First-principles data

- orthorhombic palladium(III) oxide (Cmmm), neutral interstitial carbon atom, supercell size: 30 atoms, chemical potential limit: Pd-rich: r²SCAN ΔE_f 1.81 eV